formula; case; theory; remark; result
amorphous InGaZnO4 of low density (4.75 g/cm³); "Ga atom (neighbours O at 1.82, 1.82, 1.85 and 1.90 Å; nearest metal Zn at 3.25 Å; 3.27 Å from the defect) at interstitial H (charge +1; as a hydroxyl; nearest metals Ga at 2.5 Å, Ga at 2.7 Å, In at 2.8 Å, Ga at 3.3 Å and Ga at 3.9 Å)"; r²SCAN; "such values missed their lab check; a learned potential made the glass; includes a lasting rearrangement of the glass"; "quadrupole coupling C_Q of ⁷¹Ga 13.2 MHz; field-gradient asymmetry η 0.66"
α-cristobalite SiO2(101) surface with 4.9 single silanols/nm²; etch step (*O)3SiH + H2O(g) → (*O)3Si(OH) + H2(g) (H2O replacing H), lateral cell size: 1.63 nm²; RPBE//r2SCAN+rVV10; not checked against measurements; "adsorption energy before reaction (negative if bound) -0.39 eV; reaction energy (from the separated reactants to the separated products) -0.80 eV; reaction energy (from the separated reactants to the adsorbed products, before desorption) -0.77 eV; desorption energy of the gaseous product -0.03 eV"